Calculated properties

r2SCAN run on Nb2Ru2CN3 (P2/m) finished: mean density of states in a window of roughly ±0.2 eV centred on EF = 0.409 states/eV per atom
HSE12s run on Sc3Cu2Zn3 (P-62m, No. 189) finished: mean density of states in a window of roughly ±0.2 eV centred on EF = 0.692 states/eV per atom
HSE06 run on MgSc2ZrO (P4/mmm, No. 123) finished: mean density of states in a window of roughly ±0.2 eV centred on EF = 0.540 states/eV per atom, Hill shear modulus = 60.54 GPa, Young's modulus E in the Hill approximation = 151.6 GPa, elastic constant C11 = 160.2 GPa, elastic constant C12 = 78.44 GPa, elastic constant C13 = 66.86 GPa
HSE06 run on 1T-SiTe2 (P-3m1), +1.2% biaxial strain in the (0001) plane finished: mean density of states in a window of roughly ±0.2 eV centred on EF = 0.321 states/eV per atom, mean magnitude of the group velocity on the Fermi surface = 4.915 10⁵ m/s